Calculated properties

ordered In₀.₂₅Ga₀.₇₅Se₀.₇₅S₀.₂₅, nanosheet
functional: r²SCAN+D3(BJ)
calculated widest gap near the Fermi level: 2.324 eV
calculated gap between filled and empty levels: 2.324 eV